First-principles data

A neutral Ga-on-As antisite (next to 1 Al and 3 Ga) in Ga<sub>2</sub>AlAs<sub>3</sub> (No. 156) (54-atom simulation cell, with respect to the elemental phases) was studied in LDA (remark: doubtful: it includes the strain energy of another functional's geometry), where its formation enthalpy equals 2.07 eV.

Within PBE, neutral interstitial Se in chalcopyrite silver aluminium diselenide (32-atom simulation cell, with respect to the elemental phases) is found to have a formation enthalpy of 1.65 eV.

Within r2SCAN+rVV10, a neutral Ge-on-Sn antisite in SnGeSTe (R3m) (28-atom cell, from the pure elements) is found to have a formation enthalpy of 0.55 eV.

A neutral vacant Al site (site 1 of 2) in TiNbRu<sub>4</sub>Al<sub>2</sub> (No. 123) (32-atom simulation cell, with respect to the elemental phases) was studied in PBEsol, where its formation enthalpy equals 5.23 eV.

A neutral vacant Pb site in alpha-plumbous oxide (lead-rich, 32 atoms/cell) was studied in rev-vdW-DF2 (remark: doubtful), where its formation enthalpy equals 4.15 eV.

Within PBEsol, a neutral Si-on-Li antisite (11-fold site) in Li<sub>2</sub>Si (No. 166) (silicon-rich, 24 atoms/cell) is found to have a formation enthalpy of 0.79 eV.

Within PBE+D4, a neutral vacant Ba site in BaAl<sub>4</sub> (No. 139) (barium-rich, 25 atoms/cell) (remark: doubtful: it includes the strain energy of another functional's geometry) is found to have a formation enthalpy of 3.35 eV.

A neutral vacant Se site (site 3 of 3) in In<sub>3</sub>GaTeSe<sub>3</sub> (No. 156) (32-atom simulation cell, with respect to the elemental phases) was studied in r2SCAN+D4 (remark: doubtful: it includes the strain energy of another functional's geometry), where its formation enthalpy equals 2.74 eV.

Within r2SCAN+rVV10, a neutral Zr-on-Mo antisite in ZrMoS<sub>4</sub> (No. 187) (24-atom simulation cell, with respect to the elemental phases) (remark: doubtful: it includes the strain energy of another functional's geometry) is found to have a formation enthalpy of -1.60 eV.

Within PET-OMat-S (machine-learned potential), a neutral H interstitial in rock-salt tantalum(IV) carbide (No. 225) (tantalum-rich, 32 atoms/cell) is found to have a formation enthalpy of 1.99 eV.

Within MACE-MPA-0 (machine-learned potential), a neutral vacant Ta site in TaNbN<sub>2</sub> (No. 25) (32-atom simulation cell, with respect to the elemental phases) is found to have a formation enthalpy of 2.18 eV.

A neutral Bi-on-Te antisite (next to 1 Bi and 2 Sb) in Bi<sub>3</sub>Sb<sub>3</sub>Se<sub>4</sub>Te<sub>5</sub> (No. 1) (30-atom simulation cell, with respect to the elemental phases) was studied in r2SCAN+D3(BJ), where its formation enthalpy equals 0.67 eV.

Within MACE-MPA-0 (machine-learned potential), a neutral O vacancy in LiAlO2 (P41212) (32-atom cell, from the pure elements) is found to have a formation enthalpy of 6.75 eV.

A neutral vacant Ge site in β-trigermanium tetranitride (nitrogen-rich, 28 atoms/cell) was studied in PBEsol, where its formation enthalpy equals 8.98 eV.

Within r2SCAN, a neutral vacant Cl site (next to 2 Br, 4 Cl, 4 Cs and 4 Rb) in Cs<sub>2</sub>Rb<sub>2</sub>Cl<sub>3</sub>Br (No. 25) (biaxial ε<sub>∥</sub> = +0.8% on (100) ≡ {110}_tet, 32 atoms/cell, μ<sub>i</sub> from the pure elements) (remark: doubtful: it includes the strain energy of another functional's geometry) is found to have a formation enthalpy of 4.83 eV.

Within PBEsol, a neutral vacant N site (next to 6 Ti) in HfZrTi<sub>4</sub>N<sub>6</sub> (No. 2) (24-atom simulation cell, with respect to the elemental phases) (remark: doubtful: it relaxed to a cell whose proportions differ from the given one's by over 8%) is found to have a formation enthalpy of 2.84 eV.